Compound	Space group	Functional	Remark	Energy of mixing from CuNbO3 and AgNbO3 in the P21/c structure [meV/atom]
Nb4Ag3CuO12	P1	HSE06	doubtful: it includes the strain energy of another functional's geometry	16.16